First-principles data

crystal & symmetry & method & Poisson's ratio (Hill average) & longitudinal speed of sound in a polycrystal [km/s] & transverse speed of sound in a polycrystal [km/s] & elastic Debye temperature [K] & experimental value \\
\hline
diamond-cubic Ge & Fd-3m & WC & 0.222 & 4.987 & 2.983 & 345.5 & Poisson's ratio = 0.28, longitudinal speed of sound = 5400 m/s (low frequency), transverse speed of sound = 3.207 km/s (cubic, 0 K), Debye temperature = 374 K (pure) \\